crystal; symmetry; case; functional; remark; result
2H-MoSe2; P63/mmc, #194; Be incorporated on the Mo sublattice; HSE06; -; "highest stable charge 0.00 e; lowest stable charge -2 e"
rhombohedral Bi2Se3; -; Re incorporated on the Bi sublattice; DD-RSH-CAM; "a further charge may be stable; this method missed its lab check"; "highest stable charge 1 e; lowest stable charge 0.00 e"
hafnium oxide (HfO2); Pca21, #29; Mn interstitial defect; r²SCAN with HSE06 band edges; "a lower state may be missing; a further charge may be stable"; "highest stable charge 4 e; lowest stable charge -3 e"
macedonite (PbTiO3); -; Sc incorporated on the Pb sublattice; r²SCAN with HSE06 band edges; "a further charge may be stable; this method missed its lab check"; "highest stable charge 1 e; lowest stable charge 0.00 e"
rhombohedral BaTiO3; R3m, #160; Bi incorporated on the Ba sublattice; DD-RSH-CAM; a further charge may be stable; "highest stable charge 1 e; lowest stable charge 0.00 e"
luzonite Ga0.75Al0.25As; P-43m, #215; Si incorporated on the Al sublattice, an ordered alloy; HSE06; this method missed its lab check; "highest stable charge 1 e; lowest stable charge 0.00 e"
ordered AlSb0.125As0.875; F-43m, #216; C interstitial defect, an ordered alloy; HSE06; "a lower state may be missing; this method missed its lab check"; highest stable charge 1 e
zincblende CdTe; -; Si incorporated on the Cd sublattice; DD-RSH-CAM; a further charge may be stable; "highest stable charge 2 e; lowest stable charge 0.00 e"
B1 MgO; -; K incorporated on the Mg sublattice; DD-RSH-CAM; "a further charge may be stable; this method missed its lab check"; highest stable charge 1 e
Zn4SeS3; P-43m; B on Se's site, an ordered alloy; HSE06; "a charge may not be stable; a further charge may be stable"; highest stable charge 5 e
ordered GeSe0.25S0.75; P-1, #2; Si interstitial defect, an ordered alloy; DD-RSH-CAM; "a charge may not be stable; a lower state may be missing; a further charge may be stable; this method missed its lab check"; highest stable charge 4 e
Al7BN8; Cm, #8; Cd incorporated on the B sublattice, an ordered alloy; DD-RSH-CAM; "a charge may not be stable; a further charge may be stable; this method missed its lab check"; highest stable charge 1 e